With r²SCAN+rVV10, we obtain for an unsupported 6-cation-layer (010) slab cleaved from ferroelectric o-ZrO2 (Pca21) (polar axis c, with 2 × (O added as a peroxide) on each face per 27 Å² cell) (remark: not checked against measurements) a cation interlayer distance d_1,2, counted from the surface and averaged over the two sides of the slab of 2.365 Å, a cation interlayer distance d_2,3, counted from the surface and averaged over the two sides of the slab of 2.704 Å and a cation interlayer distance d_3,4, counted from the surface and averaged over the two sides of the slab of 2.355 Å.

With r²SCAN+rVV10, we obtain for a substrate-free HfO2 film 5 cation layers thick, cut parallel to the (-111) plane of the monoclinic P21/c crystal (with 4 × (O added as a peroxide) on each face per 44 Å² cell) (remark: not checked against measurements) a cation interlayer distance d_1,2, counted from the surface and averaged over the two sides of the slab of 3.151 Å and a cation interlayer distance d_2,3, counted from the surface and averaged over the two sides of the slab of 3.128 Å.

With r²SCAN+rVV10, we obtain for a freestanding Al2O3 thin film with (100) surfaces and 6 cation layers derived from the bulk θ structure (C2/m) (indexed on a 11.8 × 2.9 × 5.6 Å cell, 2×1 cell, with 2 × (O replaced by 2 F) on each face per 33 Å² cell) (remark: not checked against measurements) a cation interlayer distance d_1,2, counted from the surface and averaged over the two sides of the slab of 2.868 Å, a cation interlayer distance d_2,3, counted from the surface and averaged over the two sides of the slab of 2.863 Å and a cation interlayer distance d_3,4, counted from the surface and averaged over the two sides of the slab of 2.842 Å.

Calculations on a free-standing (111) film of 5 cation layers cut from polar orthorhombic (Pca21) Hf0.5Zr0.5O2 (polar axis c, Hf and Zr in alternate planes, with 1 × (O replaced by N on the positive face and O replaced by F on the negative face) per 45 Å² cell) with r²SCAN+rVV10 (remark: not checked against measurements) yield a cation layer 1–2 spacing (numbering from the +P face) of 2.918 Å, a cation layer 2–3 spacing (numbering from the +P face) of 2.952 Å, a cation layer 3–4 spacing (numbering from the +P face) of 2.954 Å and a cation layer 4–5 spacing (numbering from the +P face) of 2.937 Å.

With r²SCAN+rVV10, we obtain for a free-standing (101) film of 6 cation layers cut from rutile (P42/mnm) SnO2 (with 3 HF taken up on each face per 27 Å² cell) (remark: not checked against measurements) a cation interlayer distance d_1,2, counted from the surface and averaged over the two sides of the slab of 2.659 Å, a cation interlayer distance d_2,3, counted from the surface and averaged over the two sides of the slab of 2.652 Å and a cation interlayer distance d_3,4, counted from the surface and averaged over the two sides of the slab of 2.655 Å.

With r²SCAN+rVV10, we obtain for an unsupported slab model of β-Ga2O3(-201) built from 6 cation layers of the C2/m crystal (indexed on a 12.2 × 3.0 × 5.8 Å cell, 2×1 cell, with 2 × (O replaced by 2 F) on each face per 45 Å² cell) (remark: not checked against measurements) a cation interlayer distance d_1,2, counted from the surface and averaged over the two sides of the slab of 1.943 Å, a cation interlayer distance d_2,3, counted from the surface and averaged over the two sides of the slab of 2.815 Å and a cation interlayer distance d_3,4, counted from the surface and averaged over the two sides of the slab of 1.852 Å.

Calculations on free-standing TiO2 in the rutile structure (P42/mnm, (110) slab, thickness = 4 cation layers) (2×1 cell, with 2 × (O replaced by NH) on each face per 38 Å² cell) with r²SCAN+rVV10 (remark: not checked against measurements) yield a cation interlayer distance d_1,2, counted from the surface and averaged over the two sides of the slab of 3.213 Å and a cation interlayer distance d_2,3, counted from the surface and averaged over the two sides of the slab of 3.275 Å.

Calculations on a free-standing α-PbO2-type (Pbcn) GeO2(001) slab with 3 cation layers (indexed on a 4.3 × 5.3 × 4.8 Å cell, bare) with r²SCAN+rVV10 (remark: not checked against measurements; it may have no barrier to the lower form; only metastable) yield a cation interlayer distance d_1,2, counted from the surface and averaged over the two sides of the slab of 2.439 Å.

Calculations on an unsupported w-AlN(10-10) film (P6_3mc, 6 cation layers) (bare) with r²SCAN+rVV10 (remark: not checked against measurements) yield a cation interlayer distance d_1,2, counted from the surface and averaged over the two sides of the slab of 2.614 Å, a cation interlayer distance d_2,3, counted from the surface and averaged over the two sides of the slab of 2.675 Å and a cation interlayer distance d_3,4, counted from the surface and averaged over the two sides of the slab of 2.682 Å.

With r²SCAN+rVV10, we obtain for an unsupported w-GaN(0001) film (P6_3mc, 3 cation layers) (bare, faces named by its polarization as cut) (remark: not checked against measurements; the film left that phase as it relaxed, and what it became depends on the search) a cation layer 1–2 spacing (numbering from the +P face) of 2.455 Å and a cation layer 2–3 spacing (numbering from the +P face) of 2.455 Å.